With r²SCAN, we obtain for Sr$_{2}$AsI in R-3m an average volume per atom of 36 Å³ per atom.
Calculations on Pt4Sb in I4/m with LDA yield an average volume per atom of 16 Å³ per atom.